crystal  symmetry  case  functional  remark  result
rhombohedral BaCoSe$_2$O$_8$  R$\bar{3}$  up-up-down spin configuration  DFT (PBEsol)  -  net spin moment 0.08 μB per atom
Ti8Mn3Ag  P4/mmm  -  SCAN+rVV10  doubtful: it includes the strain energy of another functional's geometry  ΔH$_f$ -0.10 eV atom⁻¹